First-principles data

## MgGdGa (No. 189)
DFT-PBEsol results
net magnetic moment μ: 2.34 Bohr magnetons per atom

## W3MoTe4Se4 (No. 6)
DFT-PBE results
calculated band-gap energy: 0.00 eV

## O'3-sodium nickelate(1 0 0) slab, d_slab = 10.1 Å
DFT (r2SCAN) results
average nearest-neighbor distance ⟨dNN⟩: 1.974 Å
distance between the top and bottom atomic planes of the slab: 9.401 Å
shortest interatomic distance d_min: 1.842 Å

## Ge2SeTe (P21/m), sheet, 2 layers
GLLB-SC results
calculated band-gap energy: 1.45 eV